Ge2 Si1 Ti3 Zr3 in P31m, Sb substitutional on Ge, 1/12 substitution by GGA-PBEsol → N(E) within ~0.4 eV of EF 0.707 states/eV per atom
(010)-oriented Hf2 N6 Sc1 Zr3 surface in C2/m, 9.6 Å thick film by r²SCAN → surface energy per unit area 3.04 J m-2